{"compound": "hydroxylated monoclinic ZrO2(-111), with 4.5 bridging OH per nm²", "system": "Co atom (bonded to 7 C) of intact adsorbed CoCp(CO)2, coverage 0.75 per nm²", "method": "HSE06 ΔSCF on r²SCAN+rVV10 geometries", "remark": "its lab check passed, but had no case like this; its calibration, in a metal, may not carry over; less sure for a transition metal in a compound", "Co 2p3/2 core ionization energy (relative to the vacuum level of the surface with no adsorbate, calibrated using one experimental peak) [eV]": 786.15}
{"compound": "uncovered (110) face of molybdenum", "system": "Co atom (in C5H5Co; bonded to 5 C, and to 4 Mo of the surface) of the adsorbed product of the step CoCp2 → Co(C5H5)* + C5H5*, adsorption density 0.89 nm⁻²", "method": "RPBE ΔSCF on r²SCAN+rVV10 geometries", "remark": "its lab check passed, but had no case like this; its calibration, in a metal, may not carry over; the product may have lower forms; less sure for a transition metal in a compound", "Co 2p3/2 core-level binding energy relative to EF (calibrated against one experimental peak) [eV]": 778.60}